First-principles data

wurtzite AlN (P63mc), Y on Al's site next to a vacancy of Al, net spin 2 μB at charge -1 and 1 μB at charge -2, in a metastable form at charge -2 by DD-r²SCAN + one-dimensional multiphonon theory with HSE06 coupling (remark: from an extrapolated curve; other routes probably dominate; such values missed their lab check badly, and real capture can be far faster) → hole-capture cross section of the -2 charge state at 300 K, direct multiphonon process 2.4e-24 cm²
monoclinic hafnium(IV) oxide (P2₁/c), S_O, on the O site with 3 Hf neighbours at a mean 2.08 Å, net spin 0 μB at charge +4 and 1 μB at charge +3, in a metastable form at charge +3 by HSE06 + one-dimensional multiphonon theory (remark: it has rearranged away from the named sites; the same atoms are lower as another defect; one charge is never the lowest (negative U); the carrier moves to other atoms on the way, and a lower barrier may exist; other routes probably dominate; depends on where the coupling is taken; such values missed their lab check badly, and real capture can be far faster) → σn (direct multiphonon, 300 K, q = +4) 9.1e-22 cm², σn (direct multiphonon, 150 K, q = +4) 7.2e-22 cm², σn (direct multiphonon, 450 K, q = +4) 2.9e-21 cm², direct multiphonon electron capture coefficient at 300 K for the defect in charge state +4 8.5e-15 cm³/s, activation energy of the electron capture cross-section near 300 K, charge state +4 0.05 eV
zinc-blende SiGe (F-43m), interstitial Mn, an ordered alloy, net spin 4 μB at charge +1 and 3 μB at charge 0 by HISS + one-dimensional multiphonon theory with HSE06 coupling (remark: the spin is unsure; one charge would lose its carrier to a band; the carrier changes its orbital on the way; from an extrapolated curve; near or past the s-wave limit, so it only shows fast capture; such values missed their lab check badly, and real capture can be far faster) → σn (direct multiphonon, 300 K, q = +1) 1.3e-14 cm²
α-quartz silicon(IV) oxide, Oᵢ, net spin 1 μB at charge -1 and 0 μB at charge -2, in a metastable form at charge -1 by r²SCAN + one-dimensional multiphonon theory with HSE06 coupling (remark: from an extrapolated curve; other routes probably dominate; such values missed their lab check badly, and real capture can be far faster) → hole-capture cross section of the -2 charge state at 300 K, direct multiphonon process 2e-20 cm²
monoclinic zirconium(IV) oxide (P2₁/c), Te_O, on the O site with 4 Zr neighbours at a mean 2.21 Å, net spin 0 μB at charge +6 and 1 μB at charge +5 by DD-r²SCAN + one-dimensional multiphonon theory with HSE06 coupling (remark: it has rearranged away from the named sites; one charge is never the lowest (negative U); an unsure charge correction; one vibration describes it poorly; the host also self-traps holes; the repulsion is overstated; such values missed their lab check badly, and real capture can be far faster) → hole-capture cross section of the +5 charge state at 300 K, direct multiphonon process 3.5e-23 cm²
InGaZnO₄ (indium gallium zinc oxide) (P2/m), W_In, with its cations ordered, on the In site with 6 O neighbours at a mean 2.19 Å, net spin 0 μB at charge +3 and 1 μB at charge +2 by r²SCAN + one-dimensional multiphonon theory with HSE06 coupling (remark: from an extrapolated curve; near or past the s-wave limit, so it only shows fast capture; such values missed their lab check badly, and real capture can be far faster) → σn (direct multiphonon, 300 K, q = +3) 6.6e-14 cm²
beta-Si3N4 (P63/m), Nb on Si's site, net spin 0 μB at charge +1 and 1 μB at charge 0 by HSE06 + one-dimensional multiphonon theory (remark: other routes probably dominate; such values missed their lab check badly, and real capture can be far faster) → hole-capture cross section of the 0 charge state at 300 K, direct multiphonon process 4.1e-23 cm², hole-capture cross section of the 0 charge state at 150 K, direct multiphonon process 2.3e-23 cm², hole-capture cross section of the 0 charge state at 450 K, direct multiphonon process 1.3e-22 cm², hole trapping coefficient at 300 K via direct multiphonon emission, trap charge state 0 prior to capture 4.8e-16 cm³/s, local Arrhenius activation energy of the cross-section for capturing a hole at charge 0, near 300 K 0.05 eV
α-aluminum(III) oxide, P_Al, net spin 1 μB at charge +1 and 0 μB at charge 0 by r²SCAN + one-dimensional multiphonon theory with HSE06 coupling (remark: one charge is never the lowest (negative U); other routes probably dominate; such values missed their lab check badly, and real capture can be far faster) → σn (direct multiphonon, 300 K, q = +1) 1.9e-16 cm²